Calculated properties

Task: estimate the transition-state theory on r2SCAN+rVV10 with PBEsol's prefactor result for one adsorbed bismuth atom at a step with a triangular microfacet (B type) on the (0001) surface of titanium (remark: this method missed its lab check on barriers; only a scale, as the barrier is under 3 kT).
Answer: terrace hopping rate per path at 25 °C 8.3e+10 s⁻¹, terrace hopping rate per path at 100 °C 1.4e+11 s⁻¹, terrace hopping rate per path at 250 °C 2.4e+11 s⁻¹ and terrace hopping rate per path at 400 °C 3.3e+11 s⁻¹

Q: What does HSE06 on r2SCAN geometries give for an O atom (bonded to 1 Ga and 2 Zn; 1.60 Å from the defect) at interstitial H (charge +1; as a hydroxyl; nearest metals Zn at 2.2 Å, Ga at 2.5 Å, Zn at 2.5 Å, Zn at 2.9 Å and Ga at 3.0 Å) in a-Ga-Zn-O (cation ratio Ga:Zn = 1:2) (remark: such values missed their lab check; a learned potential made the glass)?
A: The ¹⁷O QCC (C_Q) is 3.39 MHz.

Task: estimate the r²SCAN result for a pair made of substitutional vanadium on the silicon site and a carbon vacancy in 4H-SiC (on the hexagonal site of C and the quasi-cubic site of Si, net spin 1 μB at charge +2 and 2 μB at charge +1, in a metastable form at charge +1) (remark: such values missed their lab check).
Answer: lattice relaxation energy in charge state +2, starting from the relaxed structure of charge state +1 0.33 eV, Huang–Rhys factor S for relaxation in charge state +2 from the geometry of charge state +1 6.3, effective phonon energy ħΩ in charge state +2, along the +2/+1 configuration coordinate 43 meV, lattice relaxation energy in charge state +1, starting from the relaxed structure of charge state +2 0.35 eV, Huang–Rhys factor S for relaxation in charge state +1 from the geometry of charge state +2 6.8 and effective phonon energy ħΩ in charge state +1, along the +2/+1 configuration coordinate 44 meV

Q: What does PBEsol give for ZrO$_{2}$ (orthorhombic, Pca21, polar) with 3.12% of the anions replaced by N and 3.12% by Cl (stress-free, Zr32O60N2Cl2 cell, single domain, axis 1 the long one and 3 along the polarization as counted from fluorite) (remark: not checked against measurements)?
A: The piezoelectric strain coefficient d$_{33}$ is -2.3 pm/V, the piezoelectric strain coefficient d$_{31}$ is -2.5 pm/V, the piezoelectric strain coefficient d$_{32}$ is -3.4 pm/V, the piezoelectric strain coefficient d$_{15}$ is -3.8 pm/V, the piezoelectric strain coefficient d$_{24}$ is 8.9 pm/V and the clamped-film piezoelectric coefficient d33,f along c is -4.26 pm/V.